DFT results

With HSE06 on r2SCAN geometries, we obtain for an O atom (bonded to 1 In and 3 Zn at 1.94 to 2.14 Å) in amorphous InGaZnO₄ with a low mass density of 5.24 g cm⁻³ (pristine, quenched model 6) (remark: such values missed their lab check; a learned potential made the glass) a C_Q(¹⁷O) of 2.90 MHz.